Computed values

DFT (r2SCAN) predicts that a Ge dangling bond (backed by two O and one Ge) with added Cl near the interface of GeO2 on Ge(001) (model 2) (1.2 Å into the amorphous GeO2 from interface 1) (remark: one site in one model; shallow levels aren't counted; a lower structure may be missing) has a defect charge stable across the Ge bandgap of 0.00 e.